Calculated properties

r²SCAN run on PtAuAg2 [Pmm2], (110) surface, 9.2 Å film finished: mean distance to the nearest neighbour = 2.799 Å, distance between the film's outermost nuclei = 7.205 Å, shortest distance between two atoms = 2.711 Å
r²SCAN+D3(BJ) run on Cu1 Ir4 La2 Si3 [No. 115] finished: density of states within about 0.4 eV of the Fermi level = 0.480 states/eV per atom
PBEsol run on Ba2SrCu3As3 [R32] finished: bulk modulus = 61 GPa
LDA run on Te8 V1 Zr3 [No. 166], nanosheet, 1 ML finished: net moment = 0.13 μB per atom